Calculated properties

Bi2RuFeO6 (R3), -3.6% biaxial strain in the (0001) plane
functional: PBEsol
N(E) within ~0.2 eV of EF: 0.639 states/eV per atom
spin polarization ratio near the Fermi energy: 32.44 %
maximum spin magnetic moment on a single atom: 3.588 μB
strain-induced change in total energy: 21.81 meV/atom
mean in-plane stress (negative in compression): -7.632 GPa

triclinic As2 Cd1 Ge1 Rb1 (P-1, No. 2), -1.2% strain applied along the [100] axis
functional: PET-MAD-S 1.6 (machine-learned potential)
strain-induced change in total energy: 0.382 meV/atom
σ_uniaxial (tensile > 0): -0.370 GPa